compound  space group  case  method  result
Mo4CrMn3  P4/mmm  +3% biaxial strain in the (001) plane  PBEsol+DMFT  largest lasting moment of a d shell in the paramagnet 1.474 μB; largest instantaneous moment of a d shell 2.426 μB; mass enhancement of the quasiparticles 2.512
triclinic Cr3As2O8  P-1  on the lattice of Cu3As2O8  PBEsol+DMFT  largest lasting moment of a d shell in the paramagnet 3.902 μB; largest instantaneous moment of a d shell 3.954 μB
triclinic C10H10FeN4O10  P-1  at 1.5 GPa  PBEsol+DMFT  largest lasting moment of a d shell in the paramagnet 3.856 μB; largest instantaneous moment of a d shell 3.878 μB
monoclinic SiMnSe4  C2/m  +0.5% biaxial strain in the (100) plane  PBEsol+DMFT  largest lasting moment of a d shell in the paramagnet 3.142 μB; largest instantaneous moment of a d shell 3.379 μB
hexagonal molybdenum selenide MoSe2  P-6m2  -  PBEsol+DMFT  largest lasting moment of a d shell in the paramagnet 0.075 μB; largest instantaneous moment of a d shell 1.748 μB
tetragonal FeGeAl  I4mm  -  PBEsol+DMFT  largest lasting moment of a d shell in the paramagnet 0.714 μB; largest instantaneous moment of a d shell 1.758 μB; mass enhancement of the quasiparticles 2.477
tetragonal barium cobalt zinc nitride Ba2CoZnN  P4/mmm  -  PBEsol+DMFT  largest lasting moment of a d shell in the paramagnet 0.668 μB; largest instantaneous moment of a d shell 1.652 μB; mass enhancement of the quasiparticles 1.616
MnPd3Ag4  Immm  -  PBEsol+DMFT  largest lasting moment of a d shell in the paramagnet 4.148 μB; largest instantaneous moment of a d shell 4.215 μB
trigonal intermetallic Y3NiCd2  P-3m1  on the lattice of Y3PtCd2  PBEsol+DMFT  largest lasting moment of a d shell in the paramagnet 0.133 μB; largest instantaneous moment of a d shell 1.028 μB; mass enhancement of the quasiparticles 1.128
cubic cobalt platinum arsenide CoPtAs  F-43m  -  PBEsol+DMFT  largest lasting moment of a d shell in the paramagnet 0.420 μB; largest instantaneous moment of a d shell 1.472 μB; mass enhancement of the quasiparticles 1.693
rhombohedral SnB2MoO6  R-3  -  PBEsol+DMFT  largest lasting moment of a d shell in the paramagnet 1.846 μB; largest instantaneous moment of a d shell 2.180 μB
tetragonal lanthanum palladium zinc antimonide La2Pd3ZnSb4  P-4m2  -  PBEsol+DMFT  largest lasting moment of a d shell in the paramagnet 0.019 μB; largest instantaneous moment of a d shell 0.690 μB; mass enhancement of the quasiparticles 1.007